DFT results

1. a free-standing (100) film of 6 cation layers cut from monoclinic (P21/c) HfO2, with 2 NH3 taken up on each face per 27 Å² cell: r2SCAN+rVV10 (remark: not checked against measurements) mean metal–ligand bond distance ⟨d⟩ in metal layer 1 numbered from the surface and averaged over the two faces 2.143 Å, mean metal–ligand bond distance ⟨d⟩ in metal layer 2 numbered from the surface and averaged over the two faces 2.123 Å, mean metal–ligand bond distance ⟨d⟩ in metal layer 3 numbered from the surface and averaged over the two faces 2.126 Å
2. isolated slab with 6 metal-atom layers built from bulk P21/c ZrO2 in the (100) orientation, biaxially strained by +1.5%, no adsorbates: r2SCAN+rVV10 (remark: not checked against measurements) mean metal–ligand bond distance ⟨d⟩ in metal layer 1 numbered from the surface and averaged over the two faces 2.088 Å, mean metal–ligand bond distance ⟨d⟩ in metal layer 2 numbered from the surface and averaged over the two faces 2.148 Å, mean metal–ligand bond distance ⟨d⟩ in metal layer 3 numbered from the surface and averaged over the two faces 2.152 Å
3. a free-standing (011) film of 8 cation layers cut from polar orthorhombic (Pca21) Hf0.5Zr0.5O2, polar axis c, Hf and Zr in alternate planes, 1×2 cell, with 3 × (F⁻ added on the positive face and O replaced by F on the negative face) per 75 Å² cell: r2SCAN+rVV10 (remark: not checked against measurements) mean metal–ligand bond distance ⟨d⟩ in metal layer 1 numbered from the positive polar face 2.069 Å, mean metal–ligand bond distance ⟨d⟩ in metal layer 2 numbered from the positive polar face 2.140 Å, mean metal–ligand bond distance ⟨d⟩ in metal layer 3 numbered from the positive polar face 2.149 Å, mean metal–ligand bond distance ⟨d⟩ in metal layer 4 numbered from the positive polar face 2.156 Å, mean metal–ligand bond distance ⟨d⟩ in metal layer 5 numbered from the positive polar face 2.149 Å, mean metal–ligand bond distance ⟨d⟩ in metal layer 6 numbered from the positive polar face 2.139 Å